Calculated properties

In2PBi [I-42d] by DFT-PBEsol → V/N 31 Å3/atom